DFT results

## PtAl2 [Fm-3m], free-standing 0.79 nm thick (100) film, 5 atomic layers, both faces Al-terminated
PBEsol on rescaled r2SCAN geometries results
density of states at the Fermi level: 0.399 states/(eV atom)

## Al3 Zr1 [I4/mmm], isolated [110] nanowire with a diameter of 0.79 nm, made, D0_23, 16-atom axial repeat (Al<sub>12</sub>Zr<sub>4</sub>)
RPBE on rescaled r2SCAN geometries results
remark: run without spin, though it may be magnetic
density of states at the Fermi level: 0.729 states/(eV atom)

## Al [Fm-3m], random distribution of Zn on the Al sublattice, c = 5.8/100 per lattice site
r2SCAN on PBEsol geometries results
density of states at the Fermi level: 0.36 states/(eV atom)

## amorphous Ta36Si24C40, melt-quenched
LDA on PBEsol geometries results
remark: some light atoms bonded to each other; a learned potential made the glass
density of states at the Fermi level: 0.33 states/(eV atom)

## Si2 V1 [P6<sub>2</sub>22], isolated [2-1-10] nanowire with a diameter of 0.97 nm, made, 27 atoms per unit cell, composition V<sub>9</sub>Si<sub>18</sub>
r2SCAN results
remark: partly reconstructed from the ideal cut; magnetic here, unlike the bulk, perhaps spuriously
density of states at the Fermi level: 0.405 states/(eV atom)

## Al1 Rh1 [Pm-3m], random distribution of Ni on the Rh sublattice, concentration 6% on the rhodium sublattice, 2.8 per 100 sites overall
PBEsol results
density of states at the Fermi level: 0.36 states/(eV atom)

## Cu [Fm-3m], random distribution of Re on the Cu sublattice, c = 2.9/100 per lattice site
r2SCAN on PBEsol geometries results
density of states at the Fermi level: 0.33 states/(eV atom)

## Al1 Co1 [Pm-3m], anti-site disordering, S = 0.91, where S = 1 is full order and S = 0 a random alloy, magnetic moments started ferromagnetic
LDA on PBEsol geometries results
remark: from only two cells; a cell was relaxed with other moments than it ended with
density of states at the Fermi level: 0.63 states/(eV atom)
energy per atom relative to the perfect crystal: 0.091 eV per atom

## N1 Ta2 [P-3m1], self-supporting film (orientation (0001), thickness 1.96 nm), slab of 12 atomic layers cleaved to leave Ta 1.26 Å above the underlying N plane on each face
RPBE on rescaled r2SCAN geometries results
density of states at the Fermi level: 0.474 states/(eV atom)

## ZrSi2 [Cmcm], free-standing 0.83 nm diameter [100] nanowire, 12 atoms per repeat, as Zr4Si8
RPBE on rescaled r2SCAN geometries results
remark: partly reconstructed from the ideal cut
density of states at the Fermi level: 0.297 states/(eV atom)

## Al2 Cu1 [I4/mcm], random distribution of Ag on the Al sublattice, concentration 9% on the aluminum sublattice, 6.2 per 100 sites overall
LDA on PBEsol geometries results
density of states at the Fermi level: 0.36 states/(eV atom)

## Si2 Ti1 [Fddd], self-supporting film (orientation (010), thickness 1.24 nm), 18-atomic-layer slab, a shortest and c longest, Si termination on both sides, each cut 0.72 Å above the next Ti plane, ordered O overlayer adsorbed on the top side at a coverage of 4.9 atoms nm⁻²
r2SCAN results
electronic density of states D(E<sub>F</sub>) per atom of the conducting material: 0.376 states/(eV atom)